Formula, Symmetry, Theory, Remark, E_form [eV per atom], measured
ZnCdHg2S3Se, Pm, optB86b-vdW, doubtful: it includes the strain energy of another functional's geometry, -0.45, -
MgAuSb, F-43m, DFT-PBEsol, -, -0.44, -
Mg₅Sn₂, No. 72, PET-OMat-S (machine-learned potential), -, -0.13, -
Zr₂Ta₂Rh, No. 139, BLYP, doubtful: it includes the strain energy of another functional's geometry, -0.34, -
V₈Ir, No. 139, SevenNet-l3i5 (machine-learned potential), -, -0.14, -
Ti2Ni, I4/mcm, SevenNet-0 (machine-learned potential), -, -0.38, Ti2Ni (Fd-3m): formation enthalpy = -80.4 kJ/mol (298 K)
PbF₃, No. 225, DFT (LDA), -, -2.30, -
HfTaS₂Se₂, No. 8, r2SCAN+D3(BJ), -, -1.38, -